Computed values

Q: What does DD-PBE0 on HSE06 geometries give for technetium at an interstitial site in c-elemental silicon (charge -1, spin 1, about Td symmetry, nucleus: Tc with 10 Si at 2.44 to 2.72 Å, part of the defect and with the most spin) (remark: transition-metal guests' couplings missed their lab check; sensitive to the k-mesh; the orbital term is left out, and may be large)?
A: The isotropic ⁹⁹Tc hyperfine coupling a is -121 MHz and the axial ⁹⁹Tc hyperfine coupling b (A∥ = a + 2b) is 0.00 MHz.